Simulation summary

When Ba₂CuAuO₄ (space group P4/mmm, No. 123) (-3% biaxial strain in the (100) plane) is calculated with HSE, the calculated band gap is 0.0 eV.